ordered In0.25Al0.75P0.5Sb0.5 (Cmm2, No. 35), Ge substitutional on Sb (Ge_Sb), 1 in 8
functional: r²SCAN+SOC
remark: doubtful: it includes the strain energy of another functional's geometry
substitution energy: 0.86 eV

Zr2CoPt3Si4 (P-4m2), neutral Si vacancy (site 2 of 3), 40-atom cell, from the pure elements
functional: hybrid DFT (HSE06)
remark: doubtful: it includes the strain energy of another functional's geometry
formation energy: 2.16 eV

(11-20)-oriented AgMnSe2 surface (R3m, No. 160), 3.7 Å film
functional: HISS
remark: not the ground state
net magnetic moment: 1.00 μB/atom

2H-vanadium diselenide, nanosheet, 1 layer
functional: rVV10
cleavage energy: 0.43 J/m2

ordered Zr0.5Ti1.5VSi3 (Pm, No. 6), neutral Zr antisite on the Ti site (Zr_Ti) (next to 8 Si, 2 Ti and 2 Zr), 24-atom cell, from the pure elements
functional: r²SCAN+SOC
remark: doubtful: it includes the strain energy of another functional's geometry
formation energy: 0.16 eV

Al2Ni2Se5 (P-3m1, No. 164), nanosheet, 1 layer
functional: rVV10
remark: not the ground state; doubtful
density of states within about 0.2 eV of the Fermi level: 0.462 states/eV per atom

MnSe4Y2 (I41/amd, No. 141), Fe substitutional on Mn (Fe_Mn), 1 in 4
functional: DFT (r2SCAN)
net spin moment of the cell: 19 μB
largest spin moment on one atom: 4.504 μB

FeHfNi4 (R3m, No. 160)
functional: hybrid DFT (HSE06)
net magnetic moment: 0.87 μB/atom